formula & space group & theory & C_abs/V of a small sphere in water (400–700 nm) [μm²/μm³] & C_abs/V of a small sphere in water (700–1350 nm) [μm²/μm³] \\
\hline
YScNi2Al & Imm2 & DFT-r2SCAN & 18 & 6.0 \\